Simulation summary

We ran DFT (r2SCAN) on a Ga atom (bonded to 4 O; 3.82 Å from the defect) at interstitial H (charge +1; as a hydroxyl; nearest metals Zn at 2.6 Å, In at 2.6 Å, In at 2.8 Å, Zn at 2.8 Å and Ga at 3.0 Å) in amorphous In-Ga-Zn-O (In:Ga:Zn = 1:1:2) (remark: not checked against measurements; a learned potential made the glass; without the cell's charged background, about 0.2 eV higher per unit of positive charge; with the core hole its sign may differ) and found that its Ga 1s binding energy shift without final-state effects, relative to the Ga average in the defect-free film is -0.14 eV and its Ga 1s binding energy shift in the initial-state approximation, relative to the same atom without the defect is -0.18 eV.
We ran ωB97X-D3(BJ) on gaseous FeH2(CO)⁻ (quartet, anion of: carbonyldihydridoiron) and found that its Hirshfeld partial charge on iron is -0.12 e, its Hirshfeld charge on each H atom is -0.27 e, its CO ligand charge (Hirshfeld) is -0.33 e, its integrated spin density on the Fe atom (Hirshfeld partitioning) is 3.22, its Hirshfeld spin population on each H atom is 0.04 and its Hirshfeld Nα − Nβ for the carbonyl ligand is -0.29.
When the 8-formula-unit SrTiO3 perovskite supercell with 1 Y substituted for Sr and 1 Al for Ti (one SQS supercell relaxed to zero stress, P1 symmetry, apc ≤ bpc ≤ cpc, monodomain, fixed-strain response at T = 0 K) is calculated with r²SCAN+rVV10 with PBEsol's Born charges and ε∞ (remark: this method missed its lab check; the cell is polar, so this may be a frozen ferroelectric's response; omits the quantum motion that keeps real SrTiO3 non-polar), the avg. static dielectric constant κ is 145, the εa(0) is 232, the b-axis static k value is 107 and the static dielectric tensor component εcc is 96.3.
When an O atom (neighbours Ga at 2.01 Å (which has 4 O), In at 2.08 Å (5 O), In at 2.22 Å (6 O), In at 2.31 Å (6 O); 3.12 Å from the defect) at an O vacancy (charge +1; the missing O was bonded to 2 In and 1 Ga; nearest metals Ga at 1.9 Å, In at 2.0 Å, In at 2.7 Å, In at 3.3 Å and In at 3.5 Å) in amorphous indium-gallium oxide (2:1 In:Ga) is calculated with DFT (r2SCAN) (remark: a learned potential made the glass; it may ionize in a larger cell; this form is never the stable one in HSE06), the spin-up minus spin-down s-electron count in the atomic PAW sphere is 0.005 electrons and the on-site p spin magnetisation within the PAW radius is 0.047 electrons.
We ran a collision-limit estimate on CCSD(T)//PBE0-D3(BJ) on the gas-phase reaction Al(NMe2)3 → Al(NMe2)2 + NMe2 (remark: not checked against measurements) and found that its upper bound on log10(k∞/s⁻¹) at 200 °C is -22.4, its upper bound on log10(k∞/s⁻¹) at 300 °C is -14.9 and its upper bound on log10(k∞/s⁻¹) at 400 °C is -9.7.
When the gas-phase reaction [Mg(vinyl)2]2 → 2 Mg(vinyl)2 is calculated with a collision-limit estimate on ωB97M(2)//PBE0-D3(BJ) (remark: not checked against measurements), the upper bound on log10(k∞/s⁻¹) at 200 °C is 4.7, the upper bound on log10(k∞/s⁻¹) at 300 °C is 7.4 and the upper bound on log10(k∞/s⁻¹) at 400 °C is 9.2.
We ran ωB97X-D3(BJ) on gaseous NEt2⁺ (singlet, rearranged, cation of: diethylaminyl radical) and found that its energy of zero-point vibrations is 3.808 eV.
We ran DFT (r2SCAN) on substitutional F at the O site in a-InGaZnO with In:Ga:Zn = 2:3:1 (EF at CBM, vs. ½F2 and ½O2, original O-site coordination: 1 Ga (1.83 Å) + 2 In (2.01, 2.33 Å)) (remark: a learned potential made the glass; not checked against measurements; one site in one model) and found that its formation energy in charge state +1 is -0.82 eV.
We ran PBEsol ΔSCF on r²SCAN+rVV10 geometries on a C atom (bonded to 3 H and N; C-N 1.50 Å; one of 4 alike) of intact adsorbed SiH(NMe2)3 on clean AlN(10-10) surface (surface coverage 1.08 nm⁻²) (remark: its lab check passed, but had no case like this; at best metastable, as a reacted form is lower) and found that its C 1s binding energy (referenced to the vacuum level of the adsorbate-free surface, calibrated to one measured line) is 291.29 eV.
When a short-circuited Ru(0001)/wurtzite AlN(0001)/Ru(0001) capacitor (6 cation planes thick, hcp Ru strained to fit the film, abrupt single-domain model) is calculated with RPBE on r²SCAN+rVV10 geometries (remark: the same calculation in HSE06 missed its lab check; the film is so thin that its interfaces distort its middle; sensitive to the k-mesh), the φBn at the interface where P points from the electrode into the film is 2.62 eV, the electron barrier Φe at the interface with positive bound polarization charge is 2.80 eV, the p-type SBH (polarization away from the interface) is 1.72 eV and the φBp at the interface where P points from the film into the electrode is 1.55 eV.
We ran hybrid DFT (HSE06) on an O vacancy near the interface of amorphous ZrO2 on amorphous Al2O3 (0.3 Å into the amorphous Al2O3 from interface 2, at a site bonded to 1 Al + 2 Zr) (remark: one site in one model; a metastable level; this method missed its lab check) and found that its vertical charge transition level above the VBM of amorphous ZrO2 (charge +1 → 0) is 4.74 eV, its relaxation energy after the vertical transition from charge +1 to 0 is 1.26 eV, its vertical charge transition level above the VBM of amorphous ZrO2 (charge 0 → +1) is 2.14 eV, its relaxation energy after the vertical transition from charge 0 to +1 is 1.34 eV and its ΔQ = (Σ mi ΔR_i²)^½ between charge states +1 and 0 is 3.9 amu^½ Å.
When Ta_Al in α-Al2O3 (in the q = +2 charge state) is calculated with DFT (r2SCAN), the Ta-O bond length (3 nearest O atoms) is 1.91 Å, the Ta–O bond-stretching stiffness for each of the 3 O atoms closest to Ta is 19.2 eV/Å², the distance from Ta to each of its 4th through 6th closest O neighbors is 2.04 Å and the bond-stretching force constant k between Ta and its 4th through 6th closest O atoms is 7.7 eV/Å².